rev-vdW-DF2 gives AuCl6LiMo [R3] a net magnetic moment μ of 0.22 μ_B/atom.
PBE predicts that Ba2MnO6Ti [P4/mmm] (fixed Ba2ZrMnO6 cell) has a net magnetic moment μ of 0.30 μ_B/atom.
PBE+U gives AlCoO6Sr3 [R-3c] a net magnetic moment μ of 0.00 μ_B/atom.
LDA predicts that BiMnSn [Fmmm] (-1.5% biaxial strain parallel to (010)) has a net magnetic moment μ of 0.97 μ_B/atom.
PBE+D3(BJ) gives SbTe4V [P-6m2] a net magnetic moment μ of 0.15 μ_B/atom.
WC predicts that CoSn [Pm-3m] has a net magnetic moment μ of 0.30 μ_B/atom.
r2SCAN predicts that SrNi2Nb2O9 [Aea2] has a net magnetic moment μ of 0.43 μ_B/atom.
PBEsol gives Co3Fe [C2/m] ((001)-plane biaxial strain: +2.4%, cell clamped out of plane) a net magnetic moment μ of 1.86 μ_B/atom.